GGA-PBE gives a sheet of BAs (boron arsenide) an electron affinity χ of 4.1 eV.